HSE06 hybrid DFT run on σ-Ni2P2O7(010) slab [P2_1/c], 4.9 Å thin film (remark: not the ground state) finished: average nearest-neighbor distance = 1.616 Å, separation of the film's two opposite outermost atomic planes = 3.909 Å, minimum nearest-neighbour distance = 1.513 Å
SevenNet-0 (machine-learned potential) run on RuSbP [Pmn2_1] finished: G_VRH = 33.35 GPa, Hill-averaged Young's modulus = 91.23 GPa, ν_VRH = 0.368, longitudinal sound speed in the polycrystalline material = 4.565 km s⁻¹, transverse sound velocity v_t of the polycrystalline aggregate = 2.087 km s⁻¹, Debye temperature Θ_D from the average sound velocity = 265.5 K
TASK run on Mg3MnO4 [Pmmm], F at the O position (FO) (site 1 of 3), 1 out of 16 (remark: doubtful) finished: net spin magnetic moment per cell = 0.048 Bohr magnetons, largest single-site spin moment (m_max) = 4.509 Bohr magnetons
DFT (PBEsol) run on Mg4La3 [I4/mmm], (101) surface, 10.3 Å film finished: N(E) within ~0.2 eV of E_F = 1.085 states/eV per atom
BEEF-vdW run on LaCu2, slab cut parallel to the (110) plane, about 13 Å thick, with gold in place of the outermost copper finished: N(E) within ~0.2 eV of E_F = 0.709 states/eV per atom
HSE06 hybrid DFT run on Sc3Cu4Sn2 [P31m], neutral Cu vacancy defect (VCu) (6-fold site), 27 atoms per supercell finished: N(E) within ~0.4 eV of E_F = 0.466 states/eV per atom
DFT-LDA run on CaMg5Se6 [C2/m], neutral Ca-on-Mg antisite (CaMg) (site 2 of 3), 36-atom cell, μ_i = μ_i(pure element) (remark: doubtful: it includes the strain energy of another functional's geometry) finished: ΔE_f = -1.75 eV
r2SCAN meta-GGA run on Nb4AlSiC2 [P-6m2], As substituting for Si, 1 in 4 finished: a-axis lattice constant = 3.186 Å, c = 13.02 Å, avg. dopant–NN distance (6 neighbors) = 2.648 Å, relative change in volume per atom = 0.529 %
HSE06 hybrid DFT run on PbSnS2 [P3m1], In at the Pb position (InPb), 1 out of 9 finished: calculated highest occupied to lowest unoccupied eigenvalue gap = 0.000 eV
r²SCAN+SOC run on MgTi2Ir2 [P4/mbm] finished: N(E) within ~0.2 eV of E_F = 0.611 states/eV per atom
r²SCAN+D3(BJ)-ATM run on RbKAgP [Amm2], neutral Ag-on-Rb antisite (AgRb), 32-atom cell, μ_i = μ_i(pure element) finished: ΔE_f = 1.47 eV
r2SCAN meta-GGA run on Zr4ZnGa [I422], neutral Zr interstitial, 24-atom cell, from the pure elements finished: ΔE_f = 3.89 eV
DFT (PBEsol) run on Nb4Ru5Zn [P4/mmm], neutral Zn vacancy, 40-atom cell finished: N(E) within ~0.4 eV of E_F = 0.951 states/eV per atom
r2SCAN meta-GGA run on MgHgSn2P4 [I-4], As at the P position (AsP), 1 out of 16 finished: a-axis lattice constant = 5.926 Å, c = 11.56 Å, avg. dopant–NN distance (4 neighbors) = 2.615 Å, relative change in volume per atom = 0.660 %
r²SCAN+rVV10 run on SnGeSi4N8 [I-4], neutral Ge-on-Si antisite, 28-atom cell finished: calculated width of the largest electronic gap close to E_F = 3.121 eV, calculated highest occupied to lowest unoccupied eigenvalue gap = 3.121 eV
DFT (PBEsol) run on W5Ir4Ni [P4/mmm] finished: N(E) within ~0.2 eV of E_F = 0.556 states/eV per atom
OFR2 run on Ti4CO5(100) slab [C2/m], 12.2 Å thin film finished: electron work function = 3.18 eV
r2SCAN meta-GGA run on Cs2AuMnBr6 [I4/mmm] finished: ΔH_f = -1.40 eV per atom
r²SCAN+SOC run on Sc3GeS2(001) slab [Immm], 22.3 Å thin film finished: electron work function = 2.62 eV
r2SCAN meta-GGA run on Ca2RhPd3Ge4 [P-4m2], neutral Rh vacancy defect (VRh), 40 atoms per supercell finished: N(E) within ~0.4 eV of E_F = 0.438 states/eV per atom
r²SCAN+D4 run on LiTlCl4 [C2/m], isolated sheet, 3-layer finished: cleavage energy E_cl = 0.15 J m-2
DFT (PBEsol) run on Co2NiAl [I-4m2] finished: a-axis lattice constant = 3.626 Å, c = 6.655 Å
r2SCAN meta-GGA run on Ca4Au5Si3 [Cm], neutral Si vacancy defect (VSi) (site 1 of 3), 36-atom cell, μ_i = μ_i(pure element) finished: ΔE_f = 1.41 eV
HSE03 run on La3MnGaSe7 [P6_3], neutral Se vacancy defect (VSe) (site 2 of 3), 24 atoms per supercell (remark: not the ground state) finished: calculated width of the largest electronic gap close to E_F = 1.922 eV, calculated highest occupied to lowest unoccupied eigenvalue gap = 1.922 eV, net spin magnetic moment per cell = 10 Bohr magnetons, largest single-site spin moment (m_max) = 4.519 Bohr magnetons
r2SCAN meta-GGA run on TaAlSi [P3_212] finished: a-axis lattice constant = 4.875 Å, c = 6.739 Å, density = 8.475 g cm⁻³, average nearest-neighbor distance = 2.645 Å, minimum nearest-neighbour distance = 2.642 Å
r2SCAN meta-GGA run on Au2In3 [P6_3/mmc] finished: calculated electronic band gap = 0.00 eV
DFT (PBEsol) run on CuZn2P2O8 [P-1], Ga at the Zn position (GaZn), 1 out of 4 finished: a-axis lattice constant = 4.950 Å, lattice constant b = 5.192 Å, c = 6.444 Å, avg. dopant–NN distance (5 neighbors) = 1.941 Å, relative change in volume per atom = 0.948 %
r2SCAN meta-GGA run on ordered Cd0.5Zn0.5Se(11-20) slab [R3m], 8.3 Å thin film finished: average nearest-neighbor distance = 2.483 Å, separation of the film's two opposite outermost atomic planes = 7.053 Å, minimum nearest-neighbour distance = 2.386 Å
HSE06 hybrid DFT run on SrGeN2(001) slab [P2_1/c], 7.9 Å thin film finished: VBM depth below vacuum = 3.82 eV
HSE06 hybrid DFT run on FeB [Cmcm], Li at the Fe position (LiFe), 1 out of 12 (remark: doubtful) finished: substitution energy = 0.66 eV
HISS run on Ac2O3 [P-3m1], S at the O position (SO) (6-fold site), 1 out of 27 finished: calculated width of the largest electronic gap close to E_F = 5.542 eV, calculated highest occupied to lowest unoccupied eigenvalue gap = 5.542 eV
HSE06 hybrid DFT run on HfZr2N(11-20) slab [R-3m], 4.8 Å thin film finished: calculated electronic band gap = 0.00 eV